Simulation summary

compound & symmetry & case & method & remark & result & observed \\
\hline
ordered Sn$_{0.5}$Ge$_{0.25}$Si$_{0.25}$O$_2$ & #12 & - & SevenNet-0 (machine-learned potential) & - & minimum optical phonon frequency ω$_{min}$ at the Γ point (imaginary modes negative) 117.1 cm^-1 & - \\
ordered Ti$_{0.5}$Zr$_{0.5}$C & #123 & at the lattice parameters of TiTaC$_2$ & revPBE & - & bulk modulus K 314 GPa & - \\
manganese phosphide (Mn$_2$P) & #189 & ferromagnetic configuration & AM05 & - & DOS within ~0.2 eV of E$_F$ 0.893 states/eV per atom; spin polarisation in the vicinity of the Fermi level 45.28 %; largest atomic spin magnetic moment 2.531 μB & Mn2P (hexagonal, P-62m): ordered moment 0.02 μB (for Mn, 4.2 K, Mn I site) \\
lead zirconium bromide (PbZrBr$_6$) & - & 2D slab, under an in-plane biaxial strain of +1.5% & HSE06@PBE & - & calculated energy gap 4.10 eV & - \\
SnWSeTe3 & P3m1 & at 2 GPa & r2SCAN & - & DOS within ~0.2 eV of E$_F$ 0.384 states/eV per atom & - \\
GeZr2O6 & Immm & at 4 GPa & MACE-MPA-0 (machine-learned potential) & - & volume 10.6 A^3/atom & - \\
ordered Cd$_{0.5}$Zn$_{0.5}$S & #156 & - & PBE & - & volume 23.1 A^3/atom & - \\
W4S7Se & P3m1 & -3% uniaxial strain along [11-20] & HSE06@PBE & - & calculated smallest valence-to-conduction band gap at the same k-point 2.044 eV & - \\
rock-salt SrTe & #225 & -2.4% (111) biaxial strain & PBEsol & - & unit cell dimension a 6.551 Å; D$_{calc}$ 5.091 g cm⁻³; average nearest-neighbor distance ⟨d$_{NN}$⟩ 3.276 Å; shortest Te–neighbor distance in the first coordination shell 3.276 Å; longest center-to-vertex distance in the Te coordination polyhedron 3.276 Å; lattice strain perpendicular to the (111) planes 2.214 % & unstrained SrTe (rock salt, Fm-3m): a = 6.65 Å; unstrained SrTe (rock-salt, Fm-3m): density 4.83 g/cm³ \\
ordered Ga$_{0.625}$Al$_{0.375}$Se & #156 & +2% (0001) biaxial strain, out-of-plane dimension fixed & r²SCAN+rVV10 & - & harmonic mean of the directional hole effective masses 0.409 m0 & - \\
BAl3N2P2 & Pm & - & PBE & doubtful & ⟨ε$_∞$⟩ 8.830; mean long-wavelength refractive index 2.971 & - \\
ZnSnO3 & C2/m & +2.25% shear strain between [100] and [010] & LDA & doubtful & harmonic mean of the directional hole effective masses 2.852 m0 & - \\